Calculated properties

At the r2SCAN+rVV10 level, a single magnesium adatom on bare TiN(111) ending in Ti (remark: this method missed its lab check on metal adatoms; the program warned about an electronic state; the slab's magnetism may be an artefact) shows an adsorption energy referenced to the isolated gas-phase atom (negative if bound) of -2.185 eV.

According to r2SCAN+rVV10, Ru on W(110)-supported pseudomorphic bilayer Nb (one adatom) (remark: this method missed its lab check on metal adatoms; the added element's arrangement is assumed) has an adsorption energy referenced to the isolated gas-phase atom (negative if bound) of -5.848 eV.

At the RPBE level, a single Mo adatom on Cu(111) under 3% of biaxial compression (remark: the same calculation in r2SCAN+rVV10 missed its lab check on metal adatoms) shows an adsorption energy referenced to the isolated gas-phase atom (negative if bound) of -1.969 eV.

At the r2SCAN+rVV10 level, a single Mo atom adsorbed on the Ir(111) surface at a biaxial tensile strain of 1.5% (remark: this method missed its lab check on metal adatoms; the program warned about an electronic state) shows an adsorption energy referenced to the isolated gas-phase atom (negative if bound) of -5.090 eV.